Simulation summary

* chalcopyrite zinc tin diarsenide: r²SCAN ΔHf -0.27 eV per atom [lab value: formation enthalpy = -58.6 kJ/mol, or -0.152 eV/atom]
* Sn3TiS2Se3 in P3m1: r²SCAN (remark: doubtful: it includes the strain energy of another functional's geometry) ΔHf -0.50 eV per atom
* CsZnSbBr6 in P312: GGA-PBEsol B0 14 GPa
* SrPtMg2Si in I4mm: PET-OMAD-S (machine-learned potential) frequency of the lowest Γ-point optical mode (negative values denote imaginary frequencies) 94.26 cm^-1
* CdHg2Zn2Te5 in I-4m2: Stillinger-Weber (force field) (remark: without LO-TO splitting) maximum zone-center phonon frequency (no LO-TO splitting) 267 cm^-1
* Al3BP3As in Pmm2, -1.5% biaxial strain in the (001) plane: r²SCAN (remark: doubtful) low-frequency dielectric constant 10.2
* RbBC in P63/mmc: GGA-PBEsol C33 244.8 GPa, C44 48.28 GPa, ν_VRH 0.188, polycrystalline P-wave velocity 7.250 km s⁻¹, polycrystalline transverse sound velocity 4.494 km s⁻¹, Debye temperature from elastic constants 635.0 K
* ZrScPd4Zn6 in I4mm: r2SCAN+D3(BJ)+SOC (remark: doubtful: it includes the strain energy of another functional's geometry) ΔHf -0.48 eV per atom
* Cs3Ag3P2 in R-3m: HSE calculated electronic band gap 2.12 eV
* Ga3Al2P2Sb3 in R3m: GGA-PBEsol (remark: doubtful: the gap is so narrow that the bands may be crossed or inverted) calculated direct band gap 0.127 eV
* Ga4BiSb3 in P-43m: WC calculated electronic band gap 0.00 eV
* Cd2MgSTe2 in Cm: GGA-PBEsol (remark: doubtful) low-frequency dielectric constant 10.1
* Zn3Se2Te in Imm2: r²SCAN lattice parameter along the a axis 4.120 Å, cell length b 12.34 Å, cell parameter along the c axis 5.801 Å, ρ_calc 5.423 g/cm3, average nearest-neighbour interatomic distance 2.483 Å
* YCuInAl4 in P4/mmm: SevenNet-l3i5 (machine-learned potential) B0 81 GPa
* CeCoSi3 in Fmm2: LDA V/N 15.4 Å3/atom
* BaNiSn2Ge in I4mm, on the lattice of SrNiSn2Ge: r²SCAN e-ph resistivity at 300 K (I ∥ ab) 21.62 μΩ·cm, phonon-induced electrical resistivity in the c direction at 300 K 26.84 μΩ·cm, electron-phonon coupling constant λ 0.333, average distance an electron travels between collisions at 300 K 9.683 nm